{"compound": "RuAl", "space_group": "Pm-3m", "system": "free-standing 0.63 nm thick (110) film, 3 atomic layers, with 7.9 F atoms/nm² adsorbed in an ordered layer on the top face, 300 K, current along [001]", "method": "RPBE on rescaled r2SCAN geometries", "remark": "not checked against measurements", "ballistic conductance ratio G/G_clean (same crystallographic direction)": 0.856}